{"compound": "TaZrC2", "space_group": "R-3m", "system": "dilute Cu solute", "method": "DFT-LDA", "heat of solution of Cu [eV]": 1.87, "heat of solution of Cu at saturation [eV]": 1.88, "change of volume by one atom of Cu [Å³]": 8.2, "excess of the heat at saturation over that from the element [eV]": 0.01}
{"compound": "WTi2C2N", "space_group": "P63/mmc", "system": "dilute Cu solute", "method": "r²SCAN", "heat of solution of Cu [eV]": 2.06, "heat of solution of Cu at saturation [eV]": 2.06, "change of volume by one atom of Cu [Å³]": 0.0, "excess of the heat at saturation over that from the element [eV]": 0.00}
{"compound": "NbZr2Hf2C4N", "space_group": "P63/mmc", "system": "dilute Cu solute", "method": "r²SCAN", "heat of solution of Cu [eV]": 2.61, "heat of solution of Cu at saturation [eV]": 2.61, "change of volume by one atom of Cu [Å³]": -0.8, "excess of the heat at saturation over that from the element [eV]": 0.00}
{"compound": "Zr4BN", "space_group": "Imma", "system": "dilute Cu solute", "method": "r²SCAN", "heat of solution of Cu [eV]": 1.72, "heat of solution of Cu at saturation [eV]": 2.32, "change of volume by one atom of Cu [Å³]": 6.5, "excess of the heat at saturation over that from the element [eV]": 0.60}
{"compound": "Zr4HfN", "space_group": "C2/c", "system": "dilute Cu solute", "method": "r²SCAN", "heat of solution of Cu [eV]": 1.61, "heat of solution of Cu at saturation [eV]": 2.19, "change of volume by one atom of Cu [Å³]": -8.9, "excess of the heat at saturation over that from the element [eV]": 0.57}
{"compound": "Zr6N5", "space_group": "C2/m", "system": "dilute Cu solute", "method": "r²SCAN", "heat of solution of Cu [eV]": 1.67, "heat of solution of Cu at saturation [eV]": 2.08, "change of volume by one atom of Cu [Å³]": 11.5, "excess of the heat at saturation over that from the element [eV]": 0.41}
{"compound": "Ti2BC", "space_group": "C2/m", "system": "dilute Cu solute", "method": "r²SCAN", "heat of solution of Cu [eV]": 2.15, "heat of solution of Cu at saturation [eV]": 2.25, "change of volume by one atom of Cu [Å³]": 10.0, "excess of the heat at saturation over that from the element [eV]": 0.10}
{"compound": "Mo3B", "space_group": "Cmcm", "system": "dilute Cu solute", "method": "r²SCAN", "heat of solution of Cu [eV]": 0.88, "heat of solution of Cu at saturation [eV]": 0.88, "change of volume by one atom of Cu [Å³]": -3.8, "excess of the heat at saturation over that from the element [eV]": 0.00}
{"compound": "TiMoC2", "space_group": "P63/mmc", "system": "dilute Cu solute", "method": "r²SCAN", "heat of solution of Cu [eV]": 3.61, "heat of solution of Cu at saturation [eV]": 3.61, "change of volume by one atom of Cu [Å³]": 8.7, "excess of the heat at saturation over that from the element [eV]": 0.00}
{"compound": "WTa2C3", "space_group": "P63mc", "system": "dilute Cu solute", "method": "GGA-PBEsol", "heat of solution of Cu [eV]": 3.15, "heat of solution of Cu at saturation [eV]": 3.15, "change of volume by one atom of Cu [Å³]": -1.8, "excess of the heat at saturation over that from the element [eV]": 0.00}
{"compound": "Hf2GaC", "space_group": "P63/mmc", "system": "dilute Cu solute", "method": "r²SCAN", "heat of solution of Cu [eV]": 1.02, "heat of solution of Cu at saturation [eV]": 1.21, "change of volume by one atom of Cu [Å³]": -1.2, "excess of the heat at saturation over that from the element [eV]": 0.19}
{"compound": "α-Ta5Si3", "space_group": "I4/mcm", "system": "dilute Cu solute", "method": "r²SCAN", "heat of solution of Cu [eV]": 0.64, "heat of solution of Cu at saturation [eV]": 0.81, "change of volume by one atom of Cu [Å³]": 0.0, "excess of the heat at saturation over that from the element [eV]": 0.17}
{"compound": "NbTiHfC3", "space_group": "Imm2", "system": "dilute Cu solute", "method": "GGA-PBEsol", "heat of solution of Cu [eV]": 2.28, "heat of solution of Cu at saturation [eV]": 2.28, "change of volume by one atom of Cu [Å³]": 8.6, "excess of the heat at saturation over that from the element [eV]": 0.00}
{"compound": "Ru2CoW", "space_group": "Cmcm", "system": "dilute Cu solute", "method": "r²SCAN", "heat of solution of Cu [eV]": 0.19, "heat of solution of Cu at saturation [eV]": 0.19, "change of volume by one atom of Cu [Å³]": 0.5, "excess of the heat at saturation over that from the element [eV]": 0.00}
{"compound": "Hf3MgC2N2", "space_group": "R-3m", "system": "dilute Cu solute", "method": "r²SCAN", "heat of solution of Cu [eV]": 2.53, "heat of solution of Cu at saturation [eV]": 2.75, "change of volume by one atom of Cu [Å³]": 6.1, "excess of the heat at saturation over that from the element [eV]": 0.22}
{"compound": "anti-rutile dititanium nitride", "system": "dilute Cu solute", "method": "r²SCAN", "heat of solution of Cu [eV]": 2.76, "heat of solution of Cu at saturation [eV]": 2.93, "change of volume by one atom of Cu [Å³]": 16.2, "excess of the heat at saturation over that from the element [eV]": 0.17}
{"compound": "rocksalt titanium mononitride", "space_group": "Fm-3m", "system": "dilute Cu solute", "method": "DFT-LDA", "heat of solution of Cu [eV]": 1.81, "heat of solution of Cu at saturation [eV]": 1.81, "change of volume by one atom of Cu [Å³]": 0.3, "excess of the heat at saturation over that from the element [eV]": 0.00}
{"compound": "Zr5U4C9", "space_group": "I4/mmm", "system": "dilute Cu solute", "method": "GGA-PBEsol", "heat of solution of Cu [eV]": 3.02, "heat of solution of Cu at saturation [eV]": 3.02, "change of volume by one atom of Cu [Å³]": -2.6, "excess of the heat at saturation over that from the element [eV]": 0.00}
{"compound": "Ti4SiC3", "space_group": "P63/mmc", "system": "dilute Cu solute", "method": "r²SCAN", "heat of solution of Cu [eV]": 0.51, "heat of solution of Cu at saturation [eV]": 0.58, "change of volume by one atom of Cu [Å³]": 2.5, "excess of the heat at saturation over that from the element [eV]": 0.07}
{"compound": "Mo2Hf3Si4", "space_group": "P212121", "system": "dilute Cu solute", "method": "r²SCAN", "heat of solution of Cu [eV]": 0.53, "heat of solution of Cu at saturation [eV]": 0.81, "change of volume by one atom of Cu [Å³]": -7.5, "excess of the heat at saturation over that from the element [eV]": 0.28}
{"compound": "ReRuOs2", "space_group": "Cmcm", "system": "dilute Cu solute", "method": "r²SCAN", "heat of solution of Cu [eV]": 1.01, "heat of solution of Cu at saturation [eV]": 1.01, "change of volume by one atom of Cu [Å³]": -1.5, "excess of the heat at saturation over that from the element [eV]": 0.00}
{"compound": "Ti8N7", "space_group": "P-1", "system": "dilute Cu solute", "method": "r²SCAN", "heat of solution of Cu [eV]": 2.73, "heat of solution of Cu at saturation [eV]": 2.73, "change of volume by one atom of Cu [Å³]": 0.4, "excess of the heat at saturation over that from the element [eV]": 0.00}
{"compound": "W2Ta2Hf5C9", "space_group": "P-3m1", "system": "dilute Cu solute", "method": "r²SCAN", "heat of solution of Cu [eV]": 2.90, "heat of solution of Cu at saturation [eV]": 2.90, "change of volume by one atom of Cu [Å³]": 9.6, "excess of the heat at saturation over that from the element [eV]": 0.00}
{"compound": "GaTi4C3", "space_group": "P63/mmc", "system": "dilute Cu solute", "method": "r²SCAN", "heat of solution of Cu [eV]": 1.00, "heat of solution of Cu at saturation [eV]": 1.00, "change of volume by one atom of Cu [Å³]": -0.6, "excess of the heat at saturation over that from the element [eV]": 0.00}